Simulation summary

## bare Pt(111), ordered monolayer of the amine C12H27N (R-NH2 → RNH2*, R = dodecyl), 3.75 molecules per nm², 1 per cell
rev-vdW-DF2 results
N$_{gauche}$ in the tails: 0 per cell
mean count of surface attachment bonds: 1 per molecule
distance from the adsorbed molecule's N to the surface Pt it is bonded to: 2.15 angstrom